According to DFT (r2SCAN), Ag3Cu2NiSn2 (space group Amm2, No. 38) (-1.5% equibiaxial strain in (010)) has a density of states within about 0.2 eV of the Fermi energy of 0.387 states/eV per atom. According to DFT (PBEsol), Ca3Hf3Cd2C2 (space group P-4m2, No. 115) (+1.5% equibiaxial strain in (001)) has a volume of 21 Å³ per atom. At the DFT (PBE) level, a nanosheet of WMoO6 (both in-plane lattice constants changed by +1.5%) (remark: doubtful) shows an ionization energy of 8.2 eV. According to DFT (PBE), Zn2TeSe (space group P-4m2) (-0.5% biaxial strain in the (100) plane) (remark: doubtful) has a one-third of the trace of the high-frequency dielectric tensor of 8.359. At the DFT-LDA level, C15 ZrMo2 (space group Fd-3m) (+1.6% biaxial strain in the (001) plane, other dimensions held) shows a density of states within about 0.2 eV of the Fermi energy of 0.550 states/eV per atom, a strain energy of 12.79 meV per atom and a mean in-plane normal stress in the tension-positive convention of 6.970 GPa. At the DFT-LDA level, FeOCl-type titanium nitride bromide (-0.75% equibiaxial strain in (001)) shows a lowest zone-centre optic mode frequency (negative when imaginary) of 75.51 cm^-1. At the DFT-LDA level, TiMo (space group Cmmm, No. 65) shows a unit-cell parameter a of 3.104 Å, a unit-cell edge length b of 4.602 Å, a cell length c of 4.203 Å, a density of 7.956 g/cm^3, an avg. NN distance rNN of 2.612 Å and a distance from titanium to the closest atom in its first coordination shell of 2.612 Å. At the DFT (PBEsol) level, SiGeO4 (space group P1, No. 1) (under 4 GPa) shows a harmonic average of the effective mass of holes over crystal directions of 2.302 m0. At the PET-MAD-S 1.6 (machine-learned potential) level, Pb4S2SeTe (space group P2/m, No. 10) (-1.5% equibiaxial strain in (001)) shows a strain energy of 2.575 meV per atom and a mean in-plane normal stress in the tension-positive convention of -0.930 GPa. According to DFT (PBEsol), Cd2ZnS3 (space group P3m1, No. 156) has a volume of 23 Å³ per atom. According to DFT (PBE), Zn7S2Se5 (space group R3m) (+0.75% uniaxial strain along [0001]) has a volume of 23 Å³ per atom. At the DFT (r2SCAN) level, Nb3Sn (niobium-three-tin) (space group Pm-3m, No. 221) shows a calculated energy band gap of 0.0 eV. In experiments on Nb3Sn (phase not stated), the band gap is 0 eV (a metal, no gap).